Calculated properties

Task: estimate the GFN1-xTB (tight binding) result for Cu7Ag (space group Fm-3m).
Answer: volume 14.6 Å³ per atom

Task: estimate the GGA-PBEsol result for Pt2Ge (space group I4/mmm) (on the lattice of Pt2Si).
Answer: phonon-limited resistivity at 300 K 5.0 μΩ cm

Task: estimate the HSE06 result for ZrNbIn (space group I4mm).
Answer: lowest optical phonon at the zone centre (negative if imaginary) 159.5 cm⁻¹

Q: What does GGA-PBEsol give for ZnFeP2O7 (space group P1)?
A: The largest spin moment on one atom is 3.354 μB.

Q: What does LDA give for Zr2BS (space group P63/mmc)?
A: The formation energy is -1.35 eV per atom.

Q: What does GGA-PBEsol give for Cu4TiTe4 (space group I-42m) (-0.75% uniaxial strain along [110]) (remark: without LO-TO splitting)?
A: The highest zone-center phonon is 283 cm⁻¹.

Q: What does MACE-MPA-0 (machine-learned potential) give for Au5SiP (space group P4/mmm)?
A: The lowest optical phonon at the zone centre (negative if imaginary) is -111.5 cm⁻¹.

Task: estimate the r²SCAN result for In5SnSb3Te (space group P1) (-3.6% uniaxial strain along [010], other dimensions held) (remark: without LO-TO splitting).
Answer: highest zone-center phonon 198 cm⁻¹